Computed values

Formula	Symmetry	Case	Theory	Remark	Result
VS₂	-	sheet, uniaxially strained in-plane by +3%, normal to a shortest lattice vector	revPBE	-	N(E) within ~0.2 eV of EF 0.867 states/eV per atom; uniaxial stress (tension positive) 2.330 N/m
PdNi	No. 166	-1.5% [112̄0] uniaxial strain	LAK	-	N(E) within ~0.2 eV of EF 0.362 states/eV per atom; ⟨vF⟩ 6.675 10⁵ m/s; spin polarisation near the Fermi level -29.65 %; maximum atom-resolved spin moment 1.077 Bohr magnetons
YCI	-	sheet, uniaxial strain of +1% parallel to the shortest primitive vector	DFT (PBE)	-	N(E) within ~0.2 eV of EF 0.297 states/eV per atom; E_strained − E_unstrained 0.625 meV per atom; uniaxial stress (tension positive) 0.935 N/m
Ti₂VMoN₂	No. 44	+2% [010] uniaxial strain	DFT (r2SCAN)	-	N(E) within ~0.2 eV of EF 0.636 states/eV per atom; E_strained − E_unstrained 4.941 meV per atom; uniaxial stress σ (positive in tension) 6.704 GPa
Pt3Cu	Pmmm	-	DFT (LDA)	-	N(E) within ~0.2 eV of EF 1.319 states/eV per atom; ⟨vF⟩ 2.766 10⁵ m/s
ZrSi₃C₂Ge₂	No. 35	under an applied pressure of 5 GPa	GFN1-xTB (tight binding)	-	N(E) within ~0.2 eV of EF 0.478 states/eV per atom
TaW2N3	P-3m1	at 9 GPa	DFT (PBEsol)	-	N(E) within ~0.2 eV of EF 0.464 states/eV per atom
cubic Laves phase SrPd₂	-	-	RPBE	-	N(E) within ~0.2 eV of EF 0.396 states/eV per atom
CrVTe₄	No. 187	-	DFT (LDA)	doubtful	N(E) within ~0.2 eV of EF 0.429 states/eV per atom; spin polarisation near the Fermi level -15.30 %
PbSn	No. 156	lattice parameters set to PbGe values	DFT (PBE)	-	N(E) within ~0.2 eV of EF 0.437 states/eV per atom
BiGaAsSb	No. 160	-	DFT (PBEsol)	-	N(E) within ~0.2 eV of EF 0.538 states/eV per atom
TaW₂Mo	No. 10	-	DFT (r2SCAN)	-	N(E) within ~0.2 eV of EF 0.348 states/eV per atom; ⟨vF⟩ 7.861 10⁵ m/s
IrNi	P4/mmm	-	DFT (LDA)	-	N(E) within ~0.2 eV of EF 1.208 states/eV per atom; ⟨vF⟩ 3.975 10⁵ m/s
HfTa2NbC4	Cm	-0.75% biaxial strain in the (001) plane	DFT (LDA)	-	N(E) within ~0.2 eV of EF 0.308 states/eV per atom; E_strained − E_unstrained 2.847 meV per atom; ⟨σ∥⟩ (tension positive) -5.657 GPa
Ag₂AuSn	No. 6	lattice parameters set to Ag₂CuSn values	DFT (PBEsol)	-	N(E) within ~0.2 eV of EF 0.273 states/eV per atom
Ag₂PdSn	No. 6	-	WC	-	N(E) within ~0.2 eV of EF 0.370 states/eV per atom
PdAuIn₈	No. 21	-	DFT (PBE)	doubtful	N(E) within ~0.2 eV of EF 0.458 states/eV per atom
ordered W₀.₅Mo₀.₅N	No. 25	ε_biax = -3% in the (100) plane	optB86b-vdW	doubtful: the k-mesh, or the interpolation on it, may be too coarse	N(E) within ~0.2 eV of EF 0.517 states/eV per atom
SrAl4	I4/mmm	-	LAK	-	N(E) within ~0.2 eV of EF 0.223 states/eV per atom
VWN₂	No. 25	+2.4% biaxial strain parallel to (001), zero out-of-plane strain	DFT (PBEsol)	-	N(E) within ~0.2 eV of EF 0.499 states/eV per atom; E_strained − E_unstrained 30.32 meV per atom; ⟨σ∥⟩ (tension positive) 20.94 GPa
TiTaSnS₆	No. 156	under an applied pressure of 4 GPa	MS2	-	N(E) within ~0.2 eV of EF 0.242 states/eV per atom
Ir₃CdN	No. 221	-	DFT (PBE)	-	N(E) within ~0.2 eV of EF 0.840 states/eV per atom
Li₂CuBi	No. 225	-	r2SCAN+D3(BJ)	-	N(E) within ~0.2 eV of EF 0.299 states/eV per atom; ⟨vF⟩ 7.415 10⁵ m/s
W₂Mo	No. 69	-	DFT (LDA)	-	N(E) within ~0.2 eV of EF 0.535 states/eV per atom; ⟨vF⟩ 7.225 10⁵ m/s
ordered NiGe₀.₂₅Si₀.₇₅	No. 146	-	DFT (PBE)	-	N(E) within ~0.2 eV of EF 0.361 states/eV per atom
FeCoNi₂	No. 119	-	DFT (r2SCAN)	-	N(E) within ~0.2 eV of EF 0.853 states/eV per atom; ⟨vF⟩ 2.929 10⁵ m/s; spin polarisation near the Fermi level -68.45 %; maximum atom-resolved spin moment 2.981 Bohr magnetons
Fe₂Pt₃Ni₃	No. 99	ε_biax = +1% in the (001) plane	DFT (PBE)	-	N(E) within ~0.2 eV of EF 0.848 states/eV per atom; spin polarisation near the Fermi level -53.19 %; maximum atom-resolved spin moment 3.156 Bohr magnetons
GdNiGa₂	No. 65	-	DFT (PBE)	-	N(E) within ~0.2 eV of EF 0.588 states/eV per atom; spin polarisation near the Fermi level -3.85 %; maximum atom-resolved spin moment 6.806 Bohr magnetons
W₂MoN₃	No. 71	lattice parameters set to Hf₂MoN₃ values	DFT (LDA)	-	N(E) within ~0.2 eV of EF 0.782 states/eV per atom
FeCo₇	No. 187	ε_biax = +0.8% in the (0001) plane	DFT (PBEsol)	-	N(E) within ~0.2 eV of EF 0.957 states/eV per atom; spin polarisation near the Fermi level -61.12 %; maximum atom-resolved spin moment 2.362 Bohr magnetons; ⟨σ∥⟩ (tension positive) 4.026 GPa
Nb₂Ti₃N₅	No. 139	+1% [100] uniaxial strain	rSCAN	-	N(E) within ~0.2 eV of EF 0.444 states/eV per atom
TaWO₄	No. 187	-	rVV10	-	N(E) within ~0.2 eV of EF 0.506 states/eV per atom